Formula & System & Method & Largest Br-Ga-N angle [degrees] \\
\hline
gaseous GaBr3(NHMe2)⁺ & doublet, cation of: tribromo(dimethylamine)gallium & ωB97X-D3(BJ) & 112 \\